Compound & Symmetry & Case & Functional & Remark & Result \\
\hline
TaPd2Ni & P4/mmm & -3.6% biaxial strain in the (001) plane & PBEsol+DMFT & - & max. long-lived d moment (PM state) 0.114 μ_B; maximum instantaneous local moment of a d shell 1.032 μ_B; m*/m_band 1.088 \\
Au₂GeSiS₄ & Fmm2 & - & HISS+SOC & - & theoretical bandgap energy 2.1 eV \\
Cu₄Zn₂Sn₂Se₇S & P1 & pressure: 1.5 GPa & LDA & - & theoretical bandgap energy 0.0 eV \\
La3HF2Cl6 & Cm & - & SevenNet-l3i5+D3(BJ) (machine-learned potential) & - & bulk elastic modulus 31 GPa \\
potassium hexafluoroosmate(V) & R3̄m & - & r²SCAN & without LO-TO splitting & maximum zone-center phonon frequency (no LO-TO splitting) 682 1/cm \\
CsIBr₆ & R3̄m & - & SevenNet-l3i5 (machine-learned potential) & - & heat of formation -0.6 eV atom⁻¹ \\
Mo₆IrPt & Pm3̄ & - & GGA-PBEsol & - & heat of formation -0.1 eV atom⁻¹ \\
SrTiSb & I4/mmm & under biaxial strain of +0.5% in the (110) plane & LDA & - & density of states within about 0.2 eV of the Fermi energy 1.178 states/eV per atom \\
MoCl₆ & P3̄1m & pressure: 1 GPa & HSE06+D3 & - & lowest optical phonon frequency at Γ (imaginary shown as negative) 64.59 1/cm \\
Ba3SrC8 & C2 & +5.4% shear strain between [100] and [010] & HSE & - & average distance from each atom to its closest neighbor 1.791 angstrom; shortest center-to-vertex distance in the C coordination polyhedron 1.249 angstrom; maximum distance from C to its first-shell neighbors 1.252 angstrom \\
Hf₂ZrTiO₈ & Imm2 & - & r²SCAN & - & mean atomic volume 12 Å^3/atom \\
Cd₃Sn₃Se₅Te & P3m1 & - & r²SCAN & - & hole effective mass (harmonic mean over directions) 0.743 m0 \\
SrPd₂Sn & C2/m & - & r²SCAN & - & mean atomic volume 24 Å^3/atom \\
Hf₂MoCu & P4/mmm & in the Hf₂MoPt lattice & GGA-PBEsol & - & resistivity ρ at 300 K 27 micro-ohm cm \\
Zr₂Mo₃Ir & R3̄m & +1.5% [112̄0]/[11̄00] shear strain & HISS & - & density of states within about 0.2 eV of the Fermi energy 0.576 states/eV per atom; strain-induced change in total energy 0.803 meV atom⁻¹; shear stress σs 0.972 GPa \\
CoNiAgIr & Pmm2 & -0.5% strain applied along the [010] axis & LDA & - & theoretical bandgap energy 0.0 eV \\